When a Zn atom (bonded to 4 O; 3.44 Å from the defect) at an O vacancy (charge +2; the missing O was bonded to 1 In, 1 Ga and 1 Zn; nearest metals Zn at 2.4 Å, In at 2.5 Å, Ga at 2.7 Å, Zn at 3.0 Å and In at 3.2 Å) in low-density amorphous InGaZnO4 (5.53 g/cm³) is calculated with LAK on r²SCAN geometries (remark: such values missed their lab check; a learned potential made the glass), the ⁶⁷Zn NQCC (C_Q) is 8.6 MHz.